Relaxed structures from a DFT study of these cases:
- a C dangling bond (backed by three Si, a C adatom over a second-layer C) with P in place of the C near the interface of SiO2 on the polar faces of 4H-SiC
- a C dangling bond (backed by three Si, a C adatom over a second-layer C) near the interface of SiO2 on the polar faces of 4H-SiC

They can include metastable forms and reference structures, such as a clean host or a free molecule. Learned potentials proposed many of the starting structures, and made any amorphous part.

A periodic cell (C90H7O63PSi120, charge -2), relaxed in r2SCAN:
281
Lattice="11.0972 0 0 -0.4268 11.089 0 -0.8096 0.6209 25.9901" pbc="T T T"
C 4.055 4.636 0.501
C 4.927 1.634 0.642
C 3.164 7.625 0.622
C 7.954 1.042 0.732
C 0.965 5.301 0.724
C 6.151 6.864 0.696
C 8.27 9.027 0.701
C 10.843 0.112 0.756
C 1.879 2.384 0.751
C 10.007 3.052 0.778
C 7.026 3.891 0.772
C 9.177 6.067 0.808
C 0.175 8.289 0.795
C 5.296 9.816 0.777
C 2.311 10.561 0.751
Si 3.619 2.899 1.232
Si 2.747 5.853 1.171
Si 6.59 2.176 1.348
Si 5.732 5.131 1.294
Si 4.87 8.086 1.332
Si 1.888 8.819 1.339
Si 7.026 10.322 1.271
Si 1.452 0.663 1.375
Si 0.598 3.58 1.383
Si 8.731 4.318 1.389
Si -0.233 6.585 1.433
Si 7.847 7.321 1.352
Si 9.976 9.501 1.376
Si 4.027 11.043 1.36
Si 9.626 1.366 1.492
C 2.742 5.845 3.121
C 1.459 0.672 3.25
C 6.587 2.154 3.23
C 3.612 2.901 3.155
C 5.721 5.114 3.189
C 7.868 7.32 3.228
C 4.87 8.073 3.211
C 1.897 8.807 3.222
C 7.026 10.315 3.187
C 4.027 11.038 3.233
C 9.594 1.391 3.323
C 0.609 3.611 3.256
C 8.728 4.358 3.257
C -0.231 6.573 3.281
C 9.991 9.524 3.252
Si 5.302 3.39 3.844
Si 2.33 4.127 3.824
Si 4.441 6.342 3.826
Si 6.585 8.573 3.839
Si 6.162 0.434 3.863
Si 3.176 1.18 3.854
Si 0.201 1.899 3.922
Si 8.29 2.636 3.896
Si 10.436 4.846 3.897
Si 7.43 5.596 3.86
Si 1.486 7.075 3.853
Si 9.573 7.807 3.89
Si 3.598 9.309 3.864
Si 0.611 10.029 3.878
Si 8.719 10.756 3.901
C 6.16 0.426 5.749
C 3.175 1.176 5.746
C 5.303 3.386 5.736
C 2.329 4.128 5.729
C 7.434 5.599 5.744
C 4.446 6.345 5.723
C 1.48 7.078 5.741
C 6.583 8.569 5.731
C 0.191 1.902 5.789
C 8.288 2.638 5.769
C 10.431 4.853 5.769
C 9.575 7.812 5.764
C 3.598 9.308 5.75
C 0.613 10.034 5.761
C 8.716 10.764 5.775
Si 1.473 0.672 6.403
Si 9.571 1.406 6.405
Si 6.577 2.148 6.391
Si 3.602 2.896 6.388
Si 0.624 3.631 6.399
Si 8.718 4.367 6.392
Si 5.723 5.113 6.374
Si 2.751 5.849 6.384
Si -0.232 6.583 6.385
Si 7.858 7.33 6.377
Si 4.875 8.071 6.373
Si 1.897 8.804 6.393
Si 10.003 9.537 6.402
Si 7.006 10.285 6.399
Si 4.027 11.032 6.394
C 5.72 5.114 8.248
C 7.856 7.337 8.244
C 1.471 0.675 8.275
C 9.57 1.41 8.27
C 6.574 2.144 8.264
C 3.602 2.889 8.269
C 0.624 3.633 8.27
C 8.719 4.367 8.257
C 2.745 5.851 8.264
C -0.233 6.587 8.252
C 4.875 8.072 8.253
C 1.895 8.806 8.272
C 10.005 9.544 8.27
C 7.003 10.29 8.273
C 4.024 11.03 8.279
Si 7.863 0.927 8.926
Si 4.875 1.662 8.946
Si 1.899 2.401 8.928
Si 10.011 3.132 8.911
Si 6.998 3.872 8.883
Si 4.015 4.613 8.914
Si 1.04 5.356 8.92
Si 9.145 6.108 8.874
Si 6.152 6.841 8.896
Si 3.177 7.574 8.917
Si 0.185 8.307 8.911
Si 8.289 9.061 8.905
Si 5.299 9.793 8.922
Si 2.318 10.534 8.927
Si -0.668 11.274 8.915
C 6.988 3.868 10.736
C 9.14 6.116 10.725
C 7.867 0.933 10.812
C 1.902 2.403 10.809
C 10.013 3.132 10.781
C 4.009 4.613 10.791
C 1.037 5.356 10.805
C 6.147 6.846 10.77
C 3.18 7.579 10.808
C 0.182 8.301 10.789
C 8.289 9.068 10.773
C 5.299 9.794 10.812
C 2.313 10.537 10.807
C -0.666 11.279 10.784
C 4.875 1.66 10.859
Si 8.694 4.39 11.325
Si 5.738 5.11 11.397
Si 2.746 5.851 11.446
Si -0.27 6.564 11.424
Si 7.858 7.325 11.405
Si 1.886 8.809 11.425
Si 10.004 9.553 11.402
Si 7.013 10.294 11.437
Si 1.452 0.692 11.457
Si 9.587 1.415 11.465
Si 6.604 2.172 11.474
Si 3.589 2.906 11.496
Si 0.618 3.623 11.462
Si 4.889 8.071 11.463
Si 4.013 11.007 11.48
C 8.665 4.413 13.1
C 5.721 5.105 13.213
C 7.863 7.35 13.238
C 1.437 0.711 13.311
C 0.63 3.64 13.335
C 2.753 5.88 13.339
C -0.293 6.542 13.311
C 1.872 8.808 13.29
C 10.015 9.551 13.264
C 7.001 10.304 13.317
C 9.578 1.399 13.356
C 6.613 2.178 13.385
C 3.588 2.915 13.442
C 4.9 8.071 13.393
C 4.012 10.985 13.388
Si 9.559 7.809 13.837
Si 5.348 3.436 13.934
Si 10.295 4.755 13.92
Si 4.512 6.309 13.896
Si 1.401 7.087 13.893
Si 6.648 8.558 13.947
Si 0.611 10.063 13.892
Si 8.728 10.774 13.902
Si 6.156 0.447 13.955
Si 3.144 1.148 13.953
Si 8.404 2.785 13.959
Si 2.267 4.193 14.002
Si 3.548 9.226 14.025
Si 7.448 5.595 14.064
Si 0.107 1.994 14.159
H 1.267 7.153 15.343
O 4.704 6.182 15.534
O 9.516 7.955 15.47
O 8.736 10.531 15.546
O 6.064 0.438 15.579
O 3.05 0.955 15.594
O 5.487 3.608 15.571
O 2.064 4.448 15.638
O 6.959 8.617 15.589
O 0.733 10.133 15.55
O 0.54 1.556 15.745
P 9.619 3.567 15.691
O 3.345 8.945 15.657
Si 8.469 9.02 16.109
Si 1.634 0.458 16.23
Si 5.291 4.959 16.45
Si 6.228 0.737 17.137
Si 2.488 5.108 17.059
O 2.458 6.727 17.083
Si 3.106 8.211 17.096
H 10.472 1.719 17.271
O 7.458 1.752 17.354
O 3.98 4.594 17.393
O 6.326 5.302 17.654
O 8.749 8.954 17.684
O 4.895 1.439 17.761
O 4.565 8.149 17.785
O 1.334 11.443 17.842
O 6.076 10.39 17.856
O 10.033 1.438 18.092
O 2.132 9.037 18.11
O 1.584 4.572 18.303
Si 8.615 2.113 18.419
Si 5.596 9.048 18.622
O 8.7 3.712 18.682
O 8.968 6.468 18.725
Si 8.405 7.977 18.916
Si 1.532 10.275 18.956
Si 4.583 2.213 19.148
O 6.796 8.056 19.052
Si 5.877 5.047 19.221
O 3.018 2.589 19.316
O 5.512 3.483 19.424
Si 8.678 5.08 19.526
Si 1.914 3.713 19.635
H 4.809 5.924 19.695
O 0.104 10.001 19.661
O 8.117 1.381 19.798
O 4.887 9.539 19.982
O 0.533 3.047 20.172
O 7.195 5.276 20.152
O 2.536 10.624 20.207
O 4.985 1.157 20.307
O 9.062 8.596 20.253
O 9.778 4.907 20.706
Si 4.095 10.749 20.669
Si -0.99 9.69 20.802
O 2.452 4.655 20.883
Si 8.681 1.15 21.276
Si -0.518 3.619 21.276
O 9.279 10.979 21.331
O 9.54 2.467 21.703
O 1.057 6.694 21.756
O -0.23 9.02 22.076
Si 1.656 5.239 22.168
O 4.558 10.65 22.227
O 7.385 0.932 22.257
O 0.419 4.209 22.495
Si 0.195 7.633 22.75
Si 5.639 11.523 23.073
O 9.964 6.797 23.203
O 2.529 5.508 23.512
O 5.215 1.565 23.829
O 1.139 7.912 24.047
O 8.826 4.462 24.097
O 4.114 3.701 24.227
O 9.757 2.034 24.313
O 5.077 5.993 24.31
O 3.931 8.184 24.267
O 6.671 8.25 24.277
O 2.378 10.116 24.33
O 8.706 10.372 24.335
O 6.157 10.66 24.33
O -0.005 11.244 24.329
O 2.619 1.585 24.364
Si 9.586 5.878 24.467
Si 3.676 5.177 24.607
Si 4.075 2.203 24.749
Si 5.315 7.516 24.82
Si 2.434 8.56 24.765
Si 7.312 9.672 24.842
Si 1.494 11.322 24.901
Si 9.626 11.628 24.883
Si 8.791 3.124 25.043
O 7.437 2.146 25.322
O -0.099 5.664 25.283
O 8.542 6.764 25.348
H 0.986 3.019 25.647
H 6.249 4.499 25.668
H -0.656 8.864 25.69
H 4.456 10.447 25.675

A periodic cell (C90H7O63PSi120, charge -1, net moment 1 μB), relaxed in r2SCAN:
281
Lattice="11.0972 0 0 -0.4268 11.089 0 -0.8096 0.6209 25.9901" pbc="T T T"
C 4.063 4.629 0.499
C 4.933 1.629 0.642
C 3.172 7.62 0.619
C 7.962 1.036 0.728
C 0.973 5.296 0.72
C 6.159 6.857 0.692
C 8.276 9.021 0.694
C 2.319 10.555 0.749
C 10.851 0.107 0.752
C 1.887 2.378 0.75
C 10.015 3.046 0.776
C 7.035 3.885 0.769
C 9.185 6.061 0.807
C 0.184 8.283 0.792
C 5.304 9.81 0.775
Si 3.627 2.893 1.229
Si 2.756 5.848 1.165
Si 6.598 2.17 1.342
Si 5.74 5.124 1.289
Si 7.855 7.316 1.346
Si 4.879 8.08 1.327
Si 1.897 8.813 1.334
Si 7.034 10.316 1.265
Si 1.46 0.657 1.37
Si 0.607 3.574 1.377
Si 8.739 4.312 1.385
Si -0.224 6.58 1.428
Si 9.984 9.495 1.369
Si 4.035 11.037 1.355
Si 9.634 1.36 1.487
C 2.752 5.839 3.119
C 1.47 0.665 3.248
C 6.597 2.148 3.227
C 3.622 2.895 3.155
C 5.731 5.107 3.187
C 7.877 7.314 3.226
C 4.88 8.067 3.209
C 1.907 8.8 3.22
C 10.001 9.517 3.249
C 7.036 10.308 3.184
C 4.037 11.032 3.232
C 9.604 1.385 3.321
C 0.62 3.605 3.254
C 8.738 4.352 3.255
C -0.22 6.567 3.28
Si 3.187 1.174 3.849
Si 5.312 3.383 3.838
Si 2.341 4.121 3.818
Si 4.452 6.336 3.82
Si 1.497 7.068 3.846
Si 6.595 8.566 3.833
Si 6.173 0.427 3.856
Si 0.211 1.892 3.916
Si 8.301 2.629 3.888
Si 10.447 4.84 3.889
Si 7.441 5.59 3.852
Si 9.583 7.8 3.883
Si 3.609 9.303 3.859
Si 0.621 10.022 3.872
Si 8.729 10.749 3.894
C 6.173 0.418 5.746
C 3.187 1.17 5.747
C 5.316 3.379 5.735
C 2.342 4.121 5.728
C 7.445 5.593 5.741
C 4.458 6.339 5.722
C 1.493 7.071 5.739
C 6.595 8.562 5.73
C 3.61 9.301 5.749
C 0.203 1.895 5.787
C 8.3 2.631 5.766
C 10.444 4.847 5.765
C 9.587 7.805 5.762
C 0.625 10.027 5.761
C 8.728 10.756 5.773
Si 1.485 0.665 6.396
Si 9.583 1.398 6.393
Si 6.589 2.139 6.382
Si 3.616 2.889 6.381
Si 0.638 3.625 6.387
Si 8.73 4.359 6.38
Si 5.735 5.107 6.365
Si 2.764 5.842 6.378
Si -0.217 6.576 6.375
Si 7.87 7.323 6.368
Si 4.888 8.065 6.368
Si 1.91 8.796 6.385
Si 10.014 9.53 6.394
Si 7.018 10.278 6.392
Si 4.04 11.025 6.386
C 5.733 5.109 8.246
C -0.216 6.58 8.248
C 7.869 7.33 8.241
C 1.485 0.668 8.277
C 9.582 1.4 8.264
C 6.588 2.135 8.263
C 3.618 2.883 8.271
C 0.64 3.626 8.264
C 8.733 4.36 8.252
C 2.76 5.843 8.267
C 4.89 8.065 8.255
C 1.91 8.797 8.27
C 10.017 9.536 8.269
C 7.017 10.283 8.275
C 4.04 11.023 8.278
Si 7.878 0.92 8.92
Si 4.889 1.655 8.941
Si 1.915 2.398 8.919
Si 10.029 3.12 8.887
Si 7.008 3.863 8.868
Si 4.032 4.607 8.911
Si 1.055 5.348 8.912
Si 9.162 6.104 8.856
Si 6.166 6.833 8.89
Si 3.192 7.566 8.912
Si 0.2 8.3 8.902
Si 8.302 9.052 8.899
Si 5.314 9.785 8.919
Si 2.337 10.523 8.912
Si -0.657 11.267 8.904
C 7 3.858 10.724
C 9.159 6.112 10.709
C 7.883 0.926 10.819
C 1.917 2.402 10.81
C 10.034 3.118 10.759
C 4.03 4.608 10.8
C 1.054 5.345 10.809
C 6.165 6.837 10.775
C 3.196 7.569 10.812
C 0.198 8.294 10.787
C 8.302 9.059 10.777
C 5.315 9.787 10.818
C 2.336 10.523 10.795
C -0.655 11.273 10.783
C 4.89 1.653 10.864
Si 8.719 4.375 11.258
Si 1.48 0.674 11.408
Si 5.759 5.1 11.391
Si 2.764 5.844 11.447
Si -0.253 6.558 11.415
Si 7.879 7.317 11.391
Si 1.901 8.8 11.418
Si 10.018 9.544 11.394
Si 7.026 10.286 11.44
Si 9.597 1.416 11.456
Si 6.618 2.166 11.472
Si 3.607 2.902 11.495
Si 0.623 3.619 11.453
Si 4.904 8.063 11.463
Si 4.03 11 11.479
C 8.701 4.389 13.023
C 5.761 5.094 13.232
C 7.892 7.33 13.245
C 1.487 0.674 13.26
C 2.774 5.865 13.347
C -0.272 6.531 13.307
C 1.887 8.799 13.289
C 10.027 9.549 13.26
C 7.021 10.296 13.326
C 9.608 1.418 13.384
C 6.635 2.174 13.395
C 0.614 3.613 13.357
C 4.917 8.061 13.402
C 4.027 10.98 13.397
C 3.6 2.916 13.453
Si 9.589 7.806 13.842
Si 10.284 4.764 13.918
Si 7.521 5.554 13.924
Si 4.534 6.301 13.913
Si 1.422 7.078 13.894
Si 0.624 10.044 13.881
Si 8.744 10.769 13.92
Si 6.172 0.44 13.968
Si 3.171 1.146 13.958
Si 0.231 1.881 13.99
Si 8.407 2.811 13.962
Si 5.364 3.426 13.954
Si 2.266 4.188 14.021
Si 6.663 8.547 13.955
Si 3.561 9.22 14.03
H 1.275 7.156 15.341
O 4.743 6.169 15.549
O 9.534 7.949 15.474
O 0.684 10.199 15.531
O 6.053 0.45 15.588
O 2.98 1.007 15.591
O 0.463 1.649 15.639
O 5.508 3.629 15.59
O 2.014 4.474 15.642
O 6.977 8.586 15.593
O 8.743 10.518 15.557
O 3.332 8.947 15.653
P 9.216 3.987 15.762
Si 8.481 9.007 16.124
Si 1.543 0.538 16.211
Si 5.208 4.932 16.505
Si 2.415 5.126 17.078
O 2.437 6.745 17.094
Si 3.076 8.238 17.105
Si 6.196 0.758 17.152
H 10.371 1.925 17.157
O 7.416 1.784 17.368
O 3.895 4.567 17.399
O 6.261 5.303 17.675
O 8.745 8.94 17.696
O 4.855 1.463 17.754
O 4.532 8.168 17.793
O 1.234 11.5 17.817
O 6.044 10.408 17.863
O 10.013 1.561 17.982
O 2.09 9.097 18.07
O 1.513 4.59 18.315
Si 8.583 2.134 18.429
Si 5.561 9.069 18.635
O 8.62 3.72 18.757
O 8.919 6.472 18.761
Si 8.375 7.989 18.944
Si 1.477 10.325 18.929
Si 4.531 2.23 19.149
O 6.765 8.082 19.06
O 2.961 2.593 19.294
Si 5.829 5.067 19.257
O 5.452 3.504 19.436
Si 1.86 3.714 19.642
Si 8.626 5.097 19.585
O 0.06 10.025 19.642
H 4.752 5.948 19.701
O 8.158 1.32 19.777
O 4.835 9.557 19.983
O 0.476 3.058 20.177
O 7.136 5.308 20.193
O 2.493 10.673 20.169
O 4.953 1.175 20.299
O 9.033 8.617 20.273
Si 4.047 10.773 20.666
O 9.734 4.925 20.753
Si -0.999 9.697 20.816
O 2.426 4.639 20.884
Si 8.672 1.137 21.284
Si -0.557 3.628 21.302
O 9.29 10.986 21.372
O 9.492 2.478 21.709
O 1.053 6.683 21.755
O -0.211 9.015 22.061
O 7.356 0.914 22.23
Si 1.644 5.229 22.178
O 4.509 10.67 22.222
O 0.401 4.205 22.508
Si 0.2 7.631 22.75
Si 5.618 11.512 23.066
O 9.966 6.803 23.205
O 2.526 5.497 23.512
O 5.223 1.561 23.839
O 1.148 7.91 24.042
O 8.835 4.458 24.093
O 4.116 3.695 24.223
O 9.77 2.03 24.308
O 5.079 5.986 24.306
O 3.94 8.18 24.263
O 6.682 8.236 24.274
O 2.388 10.112 24.328
O 8.705 10.374 24.329
O 6.149 10.636 24.306
O 0 11.231 24.327
O 2.621 1.581 24.362
Si 9.593 5.875 24.466
Si 3.679 5.17 24.605
Si 4.076 2.199 24.749
Si 5.323 7.508 24.815
Si 2.444 8.556 24.76
Si 7.314 9.664 24.832
Si 1.5 11.315 24.898
Si 9.632 11.623 24.878
Si 8.802 3.119 25.038
O 7.451 2.135 25.318
O -0.091 5.66 25.28
O 8.55 6.758 25.349
H 0.996 3.012 25.645
H 6.257 4.493 25.664
H -0.646 8.857 25.687
H 4.464 10.442 25.673

A periodic cell (C90H7O63PSi120, charge +2), relaxed in HSE06:
281
Lattice="11.0972 0 0 -0.4268 11.089 0 -0.8096 0.6209 25.9901" pbc="T T T"
C 4.058 4.636 0.517
C 3.167 7.626 0.642
C 4.934 1.635 0.664
C 0.968 5.302 0.739
C 6.154 6.864 0.719
C 8.272 9.033 0.719
C 10.85 0.115 0.786
C 7.962 1.048 0.75
C 1.886 2.383 0.779
C 10.012 3.053 0.811
C 7.031 3.892 0.798
C 9.184 6.069 0.822
C 0.181 8.291 0.824
C 5.305 9.818 0.799
C 2.317 10.562 0.777
Si 3.627 2.9 1.242
Si 2.751 5.853 1.179
Si 5.734 5.131 1.302
Si 4.875 8.086 1.341
Si 7.034 10.328 1.283
Si 1.458 0.663 1.392
Si 6.595 2.177 1.363
Si 0.605 3.581 1.398
Si 8.736 4.321 1.404
Si -0.227 6.586 1.449
Si 7.852 7.322 1.358
Si 1.895 8.82 1.353
Si 9.979 9.502 1.389
Si 4.034 11.045 1.371
Si 9.632 1.367 1.513
C 2.75 5.843 3.141
C 3.62 2.9 3.177
C 5.727 5.112 3.21
C 7.875 7.319 3.248
C 4.878 8.072 3.232
C 1.904 8.805 3.246
C 7.033 10.314 3.209
C 1.467 0.67 3.276
C 6.594 2.154 3.255
C 0.617 3.61 3.281
C 8.734 4.359 3.283
C -0.223 6.572 3.307
C 9.997 9.523 3.276
C 4.035 11.037 3.255
C 9.6 1.39 3.352
Si 5.309 3.389 3.847
Si 2.339 4.126 3.825
Si 4.448 6.34 3.827
Si 6.592 8.572 3.839
Si 6.171 0.432 3.866
Si 3.185 1.18 3.856
Si 0.209 1.897 3.927
Si 8.297 2.635 3.898
Si 10.443 4.845 3.9
Si 7.436 5.595 3.86
Si 1.495 7.072 3.855
Si 9.58 7.804 3.892
Si 3.607 9.308 3.865
Si 0.618 10.027 3.88
Si 8.725 10.754 3.905
C 2.338 4.125 5.748
C 4.455 6.34 5.742
C 6.593 8.564 5.749
C 6.171 0.422 5.768
C 3.184 1.173 5.764
C 0.2 1.898 5.809
C 8.296 2.635 5.79
C 5.312 3.382 5.757
C 10.44 4.849 5.789
C 7.442 5.596 5.764
C 1.49 7.072 5.76
C 9.584 7.808 5.783
C 3.609 9.304 5.764
C 0.622 10.03 5.78
C 8.725 10.761 5.795
Si 1.483 0.668 6.393
Si 9.58 1.402 6.39
Si 6.585 2.144 6.382
Si 3.61 2.892 6.377
Si 0.634 3.627 6.386
Si 8.726 4.363 6.378
Si 5.731 5.108 6.364
Si 2.761 5.844 6.375
Si -0.221 6.579 6.374
Si 7.868 7.326 6.366
Si 4.885 8.067 6.362
Si 1.908 8.799 6.379
Si 10.012 9.534 6.389
Si 7.015 10.28 6.389
Si 4.036 11.027 6.38
C 1.481 0.67 8.291
C 9.579 1.404 8.284
C 6.583 2.138 8.287
C 3.611 2.885 8.284
C 0.634 3.626 8.286
C 8.73 4.36 8.277
C 5.733 5.106 8.27
C 2.759 5.843 8.281
C -0.221 6.58 8.271
C 7.869 7.328 8.262
C 4.886 8.066 8.265
C 1.909 8.798 8.277
C 10.013 9.54 8.281
C 7.014 10.282 8.288
C 4.035 11.022 8.285
Si 9.159 6.1 8.85
Si 7.873 0.916 8.905
Si 4.876 1.651 8.924
Si 1.912 2.397 8.908
Si 10.025 3.122 8.877
Si 7.01 3.865 8.862
Si 4.028 4.606 8.9
Si 1.057 5.348 8.9
Si 6.159 6.838 8.876
Si 3.189 7.568 8.902
Si 0.201 8.308 8.883
Si 8.3 9.054 8.884
Si 5.307 9.786 8.908
Si 2.334 10.523 8.901
Si -0.658 11.267 8.891
C 9.156 6.096 10.748
C 7.878 0.92 10.823
C 1.914 2.401 10.82
C 10.028 3.118 10.797
C 7.012 3.858 10.765
C 4.027 4.604 10.813
C 1.057 5.343 10.817
C 6.16 6.837 10.779
C 3.192 7.569 10.816
C 0.198 8.304 10.778
C 8.3 9.058 10.784
C 5.307 9.787 10.819
C 2.329 10.524 10.796
C -0.659 11.272 10.789
C 4.87 1.648 10.86
Si 8.73 4.362 11.232
Si 5.74 5.105 11.348
Si 7.87 7.332 11.344
Si 1.48 0.669 11.395
Si 9.594 1.395 11.421
Si 6.586 2.14 11.417
Si 0.636 3.615 11.424
Si 2.767 5.85 11.44
Si -0.232 6.582 11.36
Si 1.903 8.804 11.405
Si 10.019 9.542 11.377
Si 7.013 10.278 11.424
Si 3.601 2.898 11.489
Si 4.892 8.069 11.452
Si 4.017 10.993 11.469
C 8.736 4.34 13.156
C 5.757 5.088 13.23
C 7.891 7.326 13.243
C 10.025 9.544 13.249
C 1.48 0.674 13.252
C -0.252 6.572 13.265
C 1.882 8.806 13.281
C 7.015 10.284 13.316
C 9.609 1.394 13.405
C 6.578 2.141 13.353
C 0.622 3.598 13.379
C 2.779 5.864 13.351
C 4.911 8.064 13.396
C 4.009 10.973 13.396
C 3.593 2.916 13.461
Si 10.443 4.856 13.746
Si 7.451 5.611 13.668
Si 8.297 2.622 13.78
Si 9.601 7.825 13.837
Si 4.52 6.324 13.921
Si 1.453 7.101 13.897
Si 0.624 10.046 13.881
Si 8.732 10.724 13.923
Si 6.141 0.392 13.969
Si 3.161 1.139 13.966
Si 0.247 1.851 13.995
Si 5.338 3.41 13.959
Si 6.636 8.559 13.959
Si 3.548 9.219 14.04
Si 2.288 4.197 14.05
P 8.715 4.411 15.213
H 1.248 7.148 15.339
O 4.808 6.16 15.528
O 9.519 7.91 15.459
O 0.662 10.215 15.518
O 8.741 10.484 15.545
O 6.069 0.439 15.574
O 2.947 1.022 15.587
O 0.433 1.657 15.642
O 5.558 3.649 15.566
O 1.964 4.491 15.642
O 6.989 8.549 15.573
O 3.317 8.925 15.643
Si 8.481 8.983 16.133
Si 1.53 0.533 16.232
Si 5.184 4.919 16.516
H 10.429 1.78 17.135
Si 2.387 5.129 17.097
O 2.443 6.741 17.062
Si 3.071 8.241 17.122
Si 6.226 0.729 17.153
O 7.465 1.75 17.301
O 3.868 4.548 17.354
O 6.27 5.282 17.635
O 4.892 1.447 17.727
O 8.755 8.928 17.686
O 4.532 8.178 17.785
O 6.075 10.379 17.843
O 1.219 11.483 17.821
O 10.015 1.516 17.962
O 2.069 9.093 18.052
O 1.504 4.575 18.32
Si 8.607 2.152 18.38
O 8.727 3.787 18.4
Si 5.577 9.054 18.644
O 8.955 6.467 18.667
Si 8.393 7.966 18.938
O 6.781 8.05 19.026
Si 1.472 10.308 18.951
Si 4.557 2.203 19.132
Si 5.895 5.021 19.244
O 3.004 2.611 19.252
O 5.498 3.469 19.365
Si 8.721 5.051 19.435
Si 1.894 3.701 19.656
H 4.847 5.917 19.718
O 0.062 10.006 19.653
O 8.159 1.507 19.784
O 4.863 9.55 19.982
O 7.253 5.193 20.097
O 0.553 2.974 20.186
O 2.515 10.649 20.154
O 4.965 1.15 20.269
O 9.055 8.567 20.258
O 9.812 4.806 20.581
Si 4.062 10.758 20.675
Si 10.084 9.677 20.819
O 2.438 4.664 20.862
Si 8.667 1.166 21.282
Si -0.494 3.574 21.283
O 9.221 10.965 21.275
O 9.559 2.444 21.736
O 1.055 6.7 21.762
O -0.246 9.012 22.076
O 7.346 0.94 22.203
Si 1.66 5.251 22.171
O 4.526 10.678 22.219
O 0.421 4.216 22.471
Si 0.198 7.633 22.77
Si 5.626 11.529 23.072
O 9.978 6.785 23.226
O 2.54 5.495 23.505
O 5.22 1.568 23.841
O 8.831 4.464 24.136
O 1.149 7.921 24.052
O 4.124 3.702 24.248
O 9.752 2.034 24.345
O 5.077 5.997 24.331
O 3.935 8.189 24.292
O 6.677 8.25 24.31
O 6.169 10.657 24.304
O 2.626 1.588 24.391
O 2.381 10.121 24.357
O 8.713 10.379 24.364
O -0.002 11.254 24.358
Si 9.592 5.878 24.498
Si 3.681 5.177 24.614
Si 4.081 2.205 24.764
Si 5.318 7.519 24.838
Si 2.44 8.567 24.779
Si 7.315 9.677 24.852
Si 1.498 11.327 24.922
Si 9.631 11.632 24.911
Si 8.793 3.124 25.074
O -0.098 5.668 25.32
O 7.443 2.146 25.367
O 8.558 6.767 25.383
H 0.993 3.013 25.675
H 6.253 4.501 25.693
H -0.65 8.866 25.719
H 4.467 10.449 25.696
